{"compound": "trigonal CuGa3Ge", "space_group": "P3121", "method": "DFT-PBEsol", "N(E) within ~0.4 eV of EF [states/eV per atom]": 0.326, "energy relative to the composition-weighted average of CuGe4 and CuGa4 in their P3121 forms [meV per atom]": -23.56}